Calculated properties

When silicon replacing arsenic (Si<sub>As</sub>) (site 1 of 2) in ordered AlAs<sub>0.6</sub>Sb<sub>0.4</sub> (Cm) (1-in-15 replacement) is calculated with r2SCAN meta-GGA (remark: doubtful), the substitutional energy is 2.00 eV.